1. Sb2SeTe2 (No. 2): r2SCAN+D3(BJ) (remark: doubtful: the gap is so narrow that the bands may be inverted) average electron effective mass 0.12 m0
2. BiSO (No. 139): DFT-PBEsol (remark: doubtful: the gap is so narrow that the bands may be inverted) average electron effective mass 0.33 m0
3. Sn2GeBr6 (No. 162): vdW-DF3-opt1 average electron effective mass 0.36 m0
4. bismuth selenoiodide (BiSeI) (No. 11): HSE12 average electron effective mass 0.26 m0
5. ZrCaSiGeO7 (No. 1): TASK (remark: doubtful) average electron effective mass 3.48 m0
6. Hf2ZrSe3S3 (No. 8): MN12-SX (remark: doubtful) average electron effective mass 0.62 m0
7. ZrLiCsF6 (No. 149): BEEF-vdW average electron effective mass 0.67 m0
8. InAl5P2As3Sb (No. 25): DFT-PBEsol (remark: doubtful) average electron effective mass 0.32 m0
9. InAl2NP2 (Imm2): vdW-DF2 average electron effective mass 0.18 m0
10. LiNaRbAsCl6 (No. 146): DFT-r2SCAN (remark: doubtful) average electron effective mass 1.49 m0
11. ZnCaAsH (No. 166): DFT-r2SCAN average electron effective mass 0.47 m0
12. HgHI (No. 1), isolated sheet, 2-layer slab: PBEsol+D3(BJ) average electron effective mass 0.29 m0
13. ZrTeS4 (No. 10), isolated sheet, layer number N = 1: r2SCAN+rVV10 (remark: doubtful) average electron effective mass 0.22 m0
14. Sc2Bi2Sb2Te9 (Cm): HSE03 (remark: doubtful: differences from other cells or methods may come from unequal k-meshes, smearings or other settings) average electron effective mass 0.78 m0
15. SrBaGe2N4 (No. 82): DFT-PBEsol average electron effective mass 0.30 m0
16. Nb3TaO10 (No. 6): BLYP (remark: doubtful) average electron effective mass 1.20 m0
17. Co8P8Te5Se3 (No. 1): DFT-PBEsol (remark: doubtful: the gap is so narrow that the bands may be inverted) average electron effective mass 1.47 m0
18. CsCdInP2 (C2/m): r2SCAN+SOC average electron effective mass 0.18 m0
19. In2ScYN4 (No. 119): WC average electron effective mass 0.18 m0
20. NbBi2NaO6 (No. 14): DFT-r2SCAN average electron effective mass 0.97 m0
21. AuLa3S6 (No. 2): DFT-PBEsol average electron effective mass 1.45 m0
22. Al4CaBaO8 (No. 6): mBJ (remark: doubtful) average electron effective mass 1.81 m0
23. HgCd2SnSe4 (No. 82): HLE16 (remark: doubtful) average electron effective mass 0.51 m0
24. VMg2I6 (No. 162), isolated sheet, 2-layer slab: r2SCAN+D3(BJ) (remark: doubtful) average electron effective mass 3.53 m0
25. ZrCd2O4 (No. 95): DFT-r2SCAN average electron effective mass 0.36 m0
26. TiP2O6F2 (No. 164), isolated sheet, layer number N = 1: HISS average electron effective mass 1.05 m0
27. ScYN2 (No. 141): DFT-r2SCAN average electron effective mass 0.22 m0
28. Zn4SiGe3O12 (No. 8): DFT-r2SCAN average electron effective mass 0.36 m0
29. Na3NbSe4 (I-43m): MS2 average electron effective mass 0.95 m0
30. HgTeCl (No. 2): rVV10 average electron effective mass 0.15 m0
31. CrCs3F6 (No. 225): DFT-PBEsol (remark: doubtful) average electron effective mass 1.74 m0
32. Ga2BaTe4 (No. 66): DFT-r2SCAN average electron effective mass 0.27 m0